First-principles data

[optB88-vdW//rev-vdW-DF2] CH3 adsorbed on the Mo(110) surface (remark: the same calculation in rev-vdW-DF2 missed its lab check on binding energies): Gibbs adsorption energy within the harmonic approximation at 200 °C and 10 Pa = -1.34 eV, Gibbs adsorption energy within the harmonic approximation at 300 °C and 10 Pa = -1.09 eV, Gibbs adsorption energy within the harmonic approximation at 400 °C and 10 Pa = -0.85 eV
[HSE06-D3//r2SCAN+rVV10] SiCl4 on Si(100)-(2×1) with each dimer atom capped by a single Cl, adsorbed without dissociation, 0.85/nm² (remark: not checked against measurements): ΔE_ads (negative means binding) = -0.36 eV
[HSE06-D3(BJ)//r2SCAN+rVV10] amorphous SiO2 surface with an OH density of 4.1 nm⁻², reaction O-H* + Ru(EtCp)(NC4H4) → O-Ru(EtCp)* + pyrrole (Ru(EtCp)(NC4H4) = (ethylcyclopentadienyl)(pyrrolyl)ruthenium) at a full inhibitor layer of acetic acid (bound by AcOH + OH* → C2H3O2* + H2O; 3.4 per nm²), less one molecule per cell,, slab cell with a surface area of 1.45 nm² (remark: not checked against measurements; one patch of a glass that a learned potential made; the slab has a lower form): ΔETS (vs. separated reactants) = 0.43 eV, Ea from the adsorbed state = 1.57 eV, shift of the transition-state energy by the inhibitor, inhibited less uninhibited surface, each at its best site = 0.83 eV, ΔE, separated reactants → adsorbed products = 0.15 eV, reaction energy from the separated reactants to the separated products = 0.73 eV
[rev-vdW-DF2] CH2NH2 adsorbed on the Si-terminated (112) surface of tetragonal MoSi2: shortest interfacial C–Si bond, adsorbate C to surface Si = 1.96 Å, shortest interfacial N–Si bond, adsorbate N to surface Si = 2.11 Å, r(C–H) within the adsorbate = 1.10 Å, r(C–N) within the adsorbate = 1.49 Å, r(N–H) within the adsorbate = 1.03 Å
[ωB97M-V//ωB97X-D3(BJ)] unimolecular decomposition AuBr2⁻ → Br + AuBr⁻ in vacuum (remark: not checked against measurements): E_diss at 0 K = 4.34 eV
[PBEsol on rescaled r2SCAN geometries (VASP)] gallium monoarsenide [F-43m, #216], Cu interstitial at the (111) CTB, rotation twin, charge state +1, relative to its most stable bulk site on the lower-energy side of the polar boundary (remark: not checked against measurements; uncertain by about 0.005 eV from the potential step across the fault): relative defect energy ΔE at a site with 3 arsenic and 3 gallium neighbours, 1.5 Å from the fault mid-plane on the cation-face side = 0.001 eV
[r2SCAN-D4/SMD//B3LYP-D4] aqueous Si-O scission with H2SO4 as the etching species (Si(OSiH3)2F-OSiH3 cluster for SiO2), microsolvated by 3 additional H2O, c(preassociated etchant) = 1 mol/L, associative path (remark: this method missed its lab check; in ωB97M-V/SMD it lies below a neighboring minimum, so is no barrier from that side): G(TS2) − G(separated reactants) for H transfer at 25 °C = 65.5 kJ/mol, relative Gibbs energy of TS3 (Si-O scission, 25 °C, separated reactants = 0) = 74.7 kJ/mol
[transition-state theory on optB88-vdW//r2SCAN+rVV10] bare Pt(111), tricarbonyl(trimethylenemethane)ruthenium adsorbed on a full inhibitor layer of butanethiol (bound by BuSH → C4H9S* + ½ H2; 5.4 per nm²), less one molecule per cell,, 1.67 nm² cell, gas at 10 Pa (remark: not checked against measurements; with estimated vibrations): log10 θ_mol,eq (fractional, non-reactive) at 250 °C = -6.8
[HSE06 ΔSCF on r2SCAN+rVV10 geometries] amorphous HfO2 with 6.7 F per nm², surface Hf atom (bonded to 5 O and F, and to N of the adsorbate; 3.3 Å below the adsorbate-free surface's top heavy atom) beside intact adsorbed pyridine, coverage 0.84 per nm² (remark: its lab check passed, but had no case like this; one small patch, and a learned potential made the glass; the surface is metastable, as it has a lower form; its calibration, in a metal, may not carry over; less sure for a transition metal in a compound): Hf 4f7/2 core-electron binding energy (CEBE) from the adsorbate-free substrate's vacuum level on a scale anchored to one measured line = 22.59 eV
[PBEsol on r2SCAN geometries] substitutional Rh on the W site in amorphous WSi2, averaged over sites (remark: not checked against measurements; a learned potential made the glass; sites were chosen for an easy hop of the host's atom): Eb(solute–V_W), neighbouring pair, positive for attraction = 0.32 eV, migration barrier into a neighboring W vacancy = 1.76 eV, vacancy-mechanism activation energy referenced to W self-diffusion, ΔEm − Eb with Eb positive for attraction = -0.90 eV
[DFT-r2SCAN] ruthenium monoaluminide [Pm-3m, #221], B(i) defect, energetically preferred site, B with 2 Al and 4 Ru neighbors: minimum B-Al distance = 1.97 Å, minimum B-Ru distance = 2.05 Å, separation of the boron atom from the closest ideal B-neighboring aluminum lattice site = 1.49 Å
[scalar-relativistic r2SCAN] magnesium–rubidium neutral-atom pair in isolation, different orbitals for different spins, lowest state found: total spin squared ⟨S²⟩ at an interatomic distance of 1.8 Å = 0.79, total spin squared ⟨S²⟩ at an interatomic distance of 2 Å = 0.79, total spin squared ⟨S²⟩ at an interatomic distance of 2.2 Å = 0.78, total spin squared ⟨S²⟩ at an interatomic distance of 2.4 Å = 0.78, total spin squared ⟨S²⟩ at an interatomic distance of 2.6 Å = 0.78, total spin squared ⟨S²⟩ at an interatomic distance of 2.8 Å = 0.77
[DFT-r2SCAN] ZrMoP [P-62m, #189], structure optimized with r2SCAN: Sharvin conductance per unit area through the (0001) plane = 0.354 ×10¹⁵ S/m², Sharvin conductance per unit area through the (10-10) plane = 0.219 ×10¹⁵ S/m², Sharvin conductance per unit area through the (11-20) plane = 0.222 ×10¹⁵ S/m², Sharvin conductance per unit area through the (10-11) plane = 0.330 ×10¹⁵ S/m²
[detailed balance with unit sticking on optB88-vdW//rev-vdW-DF2] WO2 adsorbed on the W(110) surface (remark: the same calculation in rev-vdW-DF2 missed its lab check on binding energies): log10(kd/s⁻¹) for desorption at 200 °C = -49.2, log10(kd/s⁻¹) for desorption at 300 °C = -37.5, log10(kd/s⁻¹) for desorption at 400 °C = -29.3
[ωB97M-V/SMD//B3LYP-D4] aqueous Si(OSiH3)(OH)2-OH + F⁻ reaction (Si–O cleavage, SiO2 cluster model), 3 extra explicit H2O, [etchant] = 1 M, associative alternative to the lowest pathway found (remark: this method missed its lab check): activation free energy at 25 °C (largest rise from the reactants or any earlier minimum) = 86.2 kJ/mol
[ωB97M-V//ωB97X-D3(BJ)] reaction SiClI3(g) + e⁻ → SiClI2⁺(g) + I⁻(g) + e⁻ (remark: not checked against measurements): Eth (thermochemical, 0 K) = 7.30 eV
[DD-RSH-CAM] C [Fd-3m], Br on C's site: maximum stable charge state = 3 e, lowest stable defect charge state = -1 e
[DFT-PBEsol] Pd [Fm-3m], solute Cd on the (111) surface, unreconstructed, with the A step (close-packed, with a square microfacet), on the vicinal (557) surface with terraces 13.4 Å wide, one Cd per 8.2 Å of step, with Cd in place of a top-layer Pd atom in the terrace's middle: vertical distance above the unrelaxed terrace plane = 0.25 Å, minimum Cd-Pd distance = 2.76 Å
[LAK on r2SCAN geometries] low-density non-crystalline InGaZnO4 (mass density 5.53 g/cm³), H that isn't a hydroxyl's at interstitial H (charge 0; with a neutral H atom or a hole on O) (remark: a learned potential made the glass; such forms are almost never the stable ones; most sites ionize in HSE06): A_iso(¹H) (avg. of 10 sites) = 765 MHz, lowest ¹H Fermi contact hyperfine coupling among 10 sites = 547 MHz, maximum ¹H Fermi contact term among 10 sites = 1004 MHz, variability (1 SD) of the Fermi contact term of the ¹H hyperfine interaction across 10 sites = 165 MHz, isotropic ¹H hyperfine coupling (mean over the 3 sites where it's bonded to 1 In and 1 Zn) = 885 MHz, isotropic ¹H hyperfine coupling (mean over the 6 sites where it's bonded to 2 Zn) = 670 MHz
[rev-vdW-DF2] NiCl adsorbed on Ni/Si-terminated NiSi(111): net adsorbate charge (Bader partitioning of the electron density) = -0.81 e, work function change upon adsorption at one adsorbate per 1.16 nm² = 0.07 eV, highest harmonic wavenumber of the adsorbate = 288 cm-1
[PBE0-D3(BJ)] gas-phase reaction Ge(dmae)2 → Ge(dmae) + dmae, dmae: 2-dimethylaminoethoxo: r(Ge-O), leaving ligand, reactant geometry = 1.871 Å, r(Ge-N), leaving ligand, reactant geometry = 2.396 Å, total bond order to the leaving ligand (Wiberg-Mayer analysis) = 1.00, total Bader charge of the departing ligand in the reactant complex = -0.62 e, electronic dissociation energy with fragments kept at their geometries in the reactant = 421 kJ/mol
[scalar-relativistic r2SCAN] an isolated pair of neutral Kr and Lu atoms, lowest electronic state found, relative to the separate atoms (remark: not checked against measurements): interaction potential at an internuclear distance of 2.4 Å = 1.382 eV, interaction potential at an internuclear distance of 2.6 Å = 0.745 eV, interaction potential at an internuclear distance of 2.8 Å = 0.410 eV, interaction potential at an internuclear distance of 3 Å = 0.230 eV, interaction potential at an internuclear distance of 3.25 Å = 0.111 eV, interaction potential at an internuclear distance of 3.5 Å = 0.049 eV
[HSE06//r2SCAN+rVV10] initially bare GaN(10-10) with 1.0 N per nm² removed and 3 Cl put in place of each, A = 0.99 nm² per surface cell: valence band maximum of the slab's upper half relative to vacuum = -7.57 eV, LUMO level of the upper half of the slab relative to vacuum = -3.88 eV
[ωB97M-V//ωB97X-D3(BJ)] SnH3F⁺(g) dissociating from its rearranged geometry to SnH3⁺(g) and F(g) (remark: not checked against measurements): E_diss at 0 K = 3.48 eV
[r2SCAN+rVV10] amorphous sp²-bonded BN, one H2 molecule, at one cell's bottleneck, centred 1.6 Å from the nearest atom of the undisturbed glass, closest contact H to N 1.50 Å, at the transition state (remark: the glass is a bond-switching model; for the intact gas, which may also react with the glass; the gas reacts beyond the saddle): atoms-in-molecules (AIM) net molecular charge = 0.00 e, molecular bond length = 0.774 Å, maximum host-atom displacement = 0.26 Å, ΔE_strain of the amorphous host = 0.61 eV
[harmonic transition-state theory on optB88-vdW//rev-vdW-DF2] reaction SiOC(CH3)(CHC(CH3)(O))* → acac* + Si* on Si-terminated NiSi2(111), acac: acetylacetonate (remark: the same calculation in rev-vdW-DF2 missed its lab check on barriers): base-10 logarithm of the forward reaction rate constant in s⁻¹ at 200 °C = 3.3, base-10 logarithm of the forward reaction rate constant in s⁻¹ at 300 °C = 5.2, base-10 logarithm of the forward reaction rate constant in s⁻¹ at 400 °C = 6.6, log10 of the reverse rate constant in s⁻¹ at 300 °C, per site at unit coverages = 5.6
[PBE0-D3(BJ)//ωB97X-D3(BJ)] the reactant complex of the gas-phase protolysis NiCp2 + HCOOH → Ni(HCOO)Cp + CpH, triplet (remark: not checked against measurements): enthalpy at 298 K with respect to the infinitely separated reactants = -17.9 kJ/mol
[ωB97M-V//ωB97X-D3(BJ)] gaseous SnOCl2, name: dichlorooxotin (remark: not checked against measurements): vertical IP = 10.24 eV, adiabatic IE = 9.78 eV, vertical electron affinity = 1.63 eV, adiabatic EA = 3.08 eV
[DFT-PBEsol] germanium [Fd-3m, #227], (111)[11-2] shear loading, all other σij = 0 (remark: the same calculation in r2SCAN missed its lab check): ideal shear strength τ_max (first peak of true stress vs. strain) = 4.74 GPa
[PBE0-D3(BJ)//ωB97X-D3(BJ)] dissociation of gaseous SrCl into Sr and Cl atoms (remark: not checked against measurements): 0 K bond dissociation energy = 4.35 eV
[CCSD(T)//ωB97X-D3(BJ)] dissociation of an isolated IrOI2 molecule into IrI2 and O⁻ upon capture of a free electron (remark: not checked against measurements; some of this molecule's thresholds have a large triples correction): Eth (thermochemical, 0 K) = 3.06 eV
[DFT (LDA)] anion-substituted WZ AlN ([P] = 8.33% of anions), Al48P4N44 supercell, zero stress (remark: the same calculation in r2SCAN+rVV10 missed its lab check): εxx^∞ (x ⊥ c) = 4.93, εzz^∞ (z ∥ c) = 5.29